Computed values

The reaction AsH3(g) → AsH2* + H* (dissociative adsorption) at the two atoms of one dimer (bare Si and bare Si) on clean Si(001)-2×1 (2.36 nm² cell) was studied in transition-state theory on RPBE//r2SCAN+rVV10 (remark: r2SCAN+rVV10 missed its lab check on barriers), where its log10 of the rate constant of crossing the barrier in s⁻¹ (from the adsorbed state, 800 °C) equals 10.5 and its log10 of the rate constant of crossing the barrier in s⁻¹ (from the adsorbed state, 1000 °C) equals 10.9.
Within transition-state theory on rev-vdW-DF2//r2SCAN+rVV10, the reaction O-Si(SiCl3)Cl2* + H2O + H2O → O-Si(SiCl3)Cl(OH)* + HCl + H2O (co-reactant's ligand exchange; following O-H* + Si2Cl6 → O-Si(SiCl3)Cl2* + HCl; the grafted Si is bonded to one O of the surface; SiCl3 = trichlorosilyl) on α-cristobalite SiO2(101) with 4.9 single silanols per nm² (1.63 nm² cell) (remark: r2SCAN+rVV10 missed its lab check on barriers; the products lie above the transition state) is found to have a log10 of the rate constant of crossing the barrier in s⁻¹ (from the adsorbed state, 100 °C) of 3.3, a log10 of the rate constant of crossing the barrier in s⁻¹ (from the adsorbed state, 200 °C) of 4.9, a log10 of the rate constant of crossing the barrier in s⁻¹ (from the adsorbed state, 300 °C) of 5.9 and a log10 of the rate constant of crossing the barrier in s⁻¹ (from the adsorbed state, 400 °C) of 6.6.
The etch step (*Si)Si(OH)3 + H2O(g) + H2O(g) → *SiH + H2O(g) + Si(OH)4(g) (H2O breaking the last Si-Si back bond, with a second H2O as the proton's relay; once the site has reacted with 2 H2O) on dimerized Si0.5Ge0.5(100)-(2×1) with all dimer atoms singly capped by hydrogen (site: Si, initial bonds (Å): O 1.63, O 1.64, O 1.65, Si 2.36, bond broken: 2.36 Å, cell area: 1.22 nm²) was studied in transition-state theory on rev-vdW-DF2//r2SCAN+rVV10 (remark: r2SCAN+rVV10 missed its lab check on barriers; one random arrangement of the alloy), where its log10 of the rate constant of crossing the barrier in s⁻¹ (from the adsorbed state, 25 °C) equals -4.0, its log10 of the rate constant of crossing the barrier in s⁻¹ (from the adsorbed state, 250 °C) equals 3.0 and its log10 of the rate constant of crossing the barrier in s⁻¹ (from the adsorbed state, 600 °C) equals 6.7.